| Formula | System | Theory | Remark | Alloy formation energy referenced to the corresponding PtSeTe and PtSTe sheets [meV per atom] |
|---|---|---|---|---|
| Pt₄Se₃STe₄ | isolated sheet | r2SCAN | doubtful: the cell and its end members may not have kept one structure | -1.421 |